First-principles data

r2SCAN+rVV10 run on HgBiAs [P3m1] finished: mean net atomic charge of Hg from Bader analysis = -0.06 e, mean net atomic charge of Bi from Bader analysis = 0.51 e, mean net atomic charge of As from Bader analysis = -0.45 e
r2SCAN+rVV10 run on CaRb3Cs3Cl8 [R-3m] finished: mean net atomic charge of Cs from Bader analysis = 0.86 e, mean net atomic charge of Rb from Bader analysis = 0.86 e, mean net atomic charge of Ca from Bader analysis = 1.60 e, mean net atomic charge of Cl from Bader analysis = -0.85 e
r²SCAN run on NiMoB [Pnma] finished: mean net atomic charge of Mo from Bader analysis = 0.90 e, mean net atomic charge of Ni from Bader analysis = -0.17 e, mean net atomic charge of B from Bader analysis = -0.73 e
r²SCAN run on V4Sr7Te12O41 [P-1] finished: mean net atomic charge of Sr from Bader analysis = 1.68 e, mean net atomic charge of V from Bader analysis = 2.25 e, mean net atomic charge of Te from Bader analysis = 2.41 e, mean net atomic charge of O from Bader analysis = -1.21 e
r2SCAN+U run on CsCeIn2Cl6 [R3] finished: mean net atomic charge of Cs from Bader analysis = 0.89 e, mean net atomic charge of Ce from Bader analysis = 2.09 e, mean net atomic charge of In from Bader analysis = 0.80 e, mean net atomic charge of Cl from Bader analysis = -0.76 e
r2SCAN+rVV10 run on SbTe2 [Cmce] finished: mean net atomic charge of Sb from Bader analysis = 0.54 e, mean net atomic charge of Te from Bader analysis = -0.27 e
r²SCAN run on Mg6AuAl2 [P-62m] finished: mean net atomic charge of Mg from Bader analysis = 1.46 e, mean net atomic charge of Au from Bader analysis = -3.35 e, mean net atomic charge of Al from Bader analysis = -2.69 e
r²SCAN run on HfCo4B [P6/mmm] finished: mean net atomic charge of Hf from Bader analysis = 1.74 e, mean net atomic charge of Co from Bader analysis = -0.31 e, mean net atomic charge of B from Bader analysis = -0.48 e
r²SCAN run on Rh4TiY2Ge3 [P-4m2] finished: mean net atomic charge of Y from Bader analysis = 1.77 e, mean net atomic charge of Ti from Bader analysis = 1.34 e, mean net atomic charge of Rh from Bader analysis = -1.08 e, mean net atomic charge of Ge from Bader analysis = -0.18 e
r²SCAN run on Fe5Si [Cmmm] finished: mean net atomic charge of Fe from Bader analysis = 0.05 e, mean net atomic charge of Si from Bader analysis = -0.27 e
r2SCAN+U run on Cu2BaF6 [C2/m] finished: mean net atomic charge of Ba from Bader analysis = 1.77 e, mean net atomic charge of Cu from Bader analysis = 1.43 e, mean net atomic charge of F from Bader analysis = -0.77 e
r²SCAN run on Al2Ni21B6 [Fm-3m] finished: mean net atomic charge of Ni from Bader analysis = -0.10 e, mean net atomic charge of Al from Bader analysis = 1.92 e, mean net atomic charge of B from Bader analysis = -0.28 e
r2SCAN+rVV10 run on ThK2Br4Cl2 [C2/m] finished: mean net atomic charge of K from Bader analysis = 0.88 e, mean net atomic charge of Th from Bader analysis = 2.49 e, mean net atomic charge of Br from Bader analysis = -0.70 e, mean net atomic charge of Cl from Bader analysis = -0.73 e
r2SCAN+rVV10 run on VRb2Se5 [C2] finished: mean net atomic charge of Rb from Bader analysis = 0.82 e, mean net atomic charge of V from Bader analysis = 1.42 e, mean net atomic charge of Se from Bader analysis = -0.61 e
r2SCAN+rVV10 run on MnGd3I3 [P2_1/m] finished: mean net atomic charge of Gd from Bader analysis = 1.22 e, mean net atomic charge of Mn from Bader analysis = -1.44 e, mean net atomic charge of I from Bader analysis = -0.74 e
r²SCAN run on TaCu2TlS4 [Ama2] finished: mean net atomic charge of Tl from Bader analysis = 0.73 e, mean net atomic charge of Cu from Bader analysis = 0.48 e, mean net atomic charge of Ta from Bader analysis = 1.92 e, mean net atomic charge of S from Bader analysis = -0.90 e